Simulation summary

When TaWTi2Si4 in Pmm2, #25 is calculated with PET-OMat-S (machine-learned potential), the volume is 15.3 A^3/atom.